| crystal | space group | case | theory | remark | result |
|---|---|---|---|---|---|
| monoclinic HfO2 | P21/c | interstitial Ta, net spin 0 μB at charge +1 and 1 μB at charge 0 | DD-r²SCAN + one-dimensional multiphonon theory with HSE06 coupling | a lower electronic state was found; the carrier changes its orbital on the way; from an extrapolated curve; near or past the s-wave limit, so it only shows fast capture; such values missed their lab check badly, and real capture can be far faster | σn(T = 300 K) for direct multiphonon capture of an electron at a defect of charge +1 3.4e-13 cm² |
| 4H-SiC | - | Au_Si center, on the hexagonal site of Si, net spin 2 μB at charge +1 and 3 μB at charge 0 | HISS + one-dimensional multiphonon theory with HSE06 coupling | such values missed their lab check badly, and real capture can be far faster | σp (direct multiphonon, 300 K, q = 0) 9.7e-16 cm² |
| beta-Si3N4 | P63/m | O on N's site, on the N site with 3 Si neighbours at a mean 1.73 Å, net spin 1 μB at charge 0 and 0 μB at charge -1 | HSE06 + one-dimensional multiphonon theory | one charge is never the lowest (negative U); such values missed their lab check badly, and real capture can be far faster | σn(T = 300 K) for direct multiphonon capture of an electron at a defect of charge 0 3.6e-17 cm²; σn(T = 150 K) for direct multiphonon capture of an electron at a defect of charge 0 3.4e-17 cm²; σn(T = 450 K) for direct multiphonon capture of an electron at a defect of charge 0 4.4e-17 cm²; direct multiphonon electron capture coefficient at 300 K for the defect in charge state 0 5e-10 cm³/s; thermal activation energy of σn near 300 K, electron capture at q = 0 0.01 eV |
| α-GaN | - | Va_Ga–Mn_Ga, net spin 5 μB at charge 0 and 4 μB at charge -1 | r²SCAN + one-dimensional multiphonon theory with HSE06 coupling | the spin is unsure; a lower electronic state was found; other routes probably dominate; such values missed their lab check badly, and real capture can be far faster | σp (direct multiphonon, 300 K, q = -1) 3e-16 cm² |